compound; symmetry; case; functional; lattice constant a [Å]; lattice constant c [Å]; mean distance from the doped site to its 4 nearest neighbours [Å]; change in volume per atom [%]
Ga3Al3N4P2; P-4m2; Se substituting for P, 1 in 8; r2SCAN meta-GGA; 3.404; 14.11; 2.424; 0.711